Q: What does transition-state theory on optB88-vdW//r²SCAN+rVV10 give for the reaction [C6H6N]* + InMe3 → Me* + [C6H6N]InMe2 (InMe3 = trimethylindium) at a full inhibitor layer of aniline (bound by aniline + OH* → C6H6N* + H2O; 4.2 per nm²) on a-HfO2 with an OH site density of 6.7 sites/nm² (A = 1.19 nm², P = 10 Pa) (remark: not checked against measurements; one patch of a glass that a learned potential made; with estimated vibrations)?
A: The log10 of the net rate per site in s⁻¹ at 150 °C, ignoring competing reactions is -15.6, the log10 of the net rate per site in s⁻¹ at 250 °C, ignoring competing reactions is -13.2 and the log10 of the net rate per site in s⁻¹ at 350 °C, ignoring competing reactions is -11.6.

Q: What does transition-state theory on r²SCAN+rVV10 give for the reaction RuCpEt(CO)2 → Ru(C5H5)Et(CO)* + CO* (RuCpEt(CO)2 = dicarbonyl(cyclopentadienyl)(ethyl)ruthenium) at a full inhibitor layer of butanethiol (bound by BuSH → C4H9S* + ½ H2; 5.6 per nm²) on bare TiN(100) (1.78 nm² cell, gas at 10 Pa) (remark: not checked against measurements; a structure isn't fully relaxed; from a constrained structure, not a true saddle; its electronic state is in doubt; other bonds change too; the final products' energy is unknown; the reference layer relaxed to a lower form; with estimated vibrations)?
A: The log10 of the net rate per site in s⁻¹ at 150 °C, ignoring competing reactions is -62.5, the log10 of the net rate per site in s⁻¹ at 250 °C, ignoring competing reactions is -51.0 and the log10 of the net rate per site in s⁻¹ at 350 °C, ignoring competing reactions is -43.1.